First-principles data

Cs2BeGeTe4 [C2/c] | r2SCAN+rVV10 | volume: 37.1 Å³/atom
Be5CO5 [Imm2] | r2SCAN meta-GGA | calculated least direct gap: 3.02 eV